Simulation summary

Q: What does r2SCAN+rVV10 give for Mg-substituted Pbca ZrO2 (antipolar orthorhombic), Mg/(all cations) = 3.12%, compensating O vacancy site fraction = 1.56% (lattice-matched to the polar phase's (111) plane under +1% biaxial strain, own minimum-energy orientation, cation disorder from a single Zr31MgO63 SQS)?
A: The average effective coordination number of Mg is 5.8, the mean bond distance of Mg to its bonded neighbours is 2.147 Å, the average effective coordination number of Zr is 6.7, the mean bond distance of Zr to its bonded neighbours is 2.155 Å, the average effective coordination number of O is 3.4 and the mean bond distance of O to its bonded neighbours is 2.153 Å.